Calculated properties

Calculations on a freestanding (010)-oriented Hf0.5Zr0.5O2 thin film 7 cation layers thick, cut from the ferroelectric orthorhombic Pca2_1 phase (polar axis along c, alternating Hf and Zr planes, clean surfaces) with r2SCAN+rVV10 (remark: not checked against measurements) yield a ⟨dM–O⟩ for μ_2-O at the lower-E_vac surface of 1.98 Å, an avg. O Bader charge (bound to 2 cations, lower-E_vac face) of -1.22 e, a ⟨dM–O⟩ for μ_4-O at the lower-E_vac surface of 2.22 Å and an avg. O Bader charge (bound to 4 cations, lower-E_vac face) of -1.37 e.
Calculations on a free-standing (110) film of 8 cation layers cut from monoclinic (P21/c) ZrO2 (at -1.5% biaxial strain, bare) with r2SCAN+rVV10 (remark: not checked against measurements) yield an average bond length of 2-fold coordinated surface O of 1.98 Å, an average Bader charge on surface O atoms bonded to 2 cations of -1.25 e, an average bond length of 3-fold coordinated surface O of 2.10 Å and an average Bader charge on surface O atoms bonded to 3 cations of -1.31 e.
With r2SCAN+rVV10, we obtain for a freestanding (001)-oriented HfO2 thin film 6 cation layers thick, cut from the ferroelectric orthorhombic Pca2_1 phase (polar direction c, strained +3% along both in-plane directions, no surface passivation, sides designated by the polarization of the bulk-truncated slab) (remark: not checked against measurements; the film left that phase as it relaxed, and what it became depends on the search) an average bond length of 2-fold coordinated O at the positive polar surface of 1.97 Å, an average Bader charge of 2-fold coordinated O on the positive polar surface of -1.21 e, an average bond length of 4-fold coordinated O at the positive polar surface of 2.24 Å and an average Bader charge of 4-fold coordinated O on the positive polar surface of -1.38 e.
Calculations on a free-standing TiO2(110) thin film (rutile, P42/mnm, 6 cation layers) (uncovered surfaces) with r2SCAN+rVV10 (remark: not checked against measurements) yield an average bond length of 2-fold coordinated surface O of 1.82 Å, an average Bader charge on surface O atoms bonded to 2 cations of -1.03 e, an average bond length of 3-fold coordinated surface O of 1.97 Å and an average Bader charge on surface O atoms bonded to 3 cations of -1.21 e.